CuInO$_2$ (copper indium oxide) (P4mm) | r2SCAN+rVV10 | density of states within about 0.2 eV of the Fermi level: 0.356 states/eV per atom
SbCrO$_3$ (P4mm), at 6 GPa | PBEsol (remark: doubtful) | density of states within about 0.2 eV of the Fermi level: 0.122 states/eV per atom | spin polarisation near the Fermi level: 81.13 %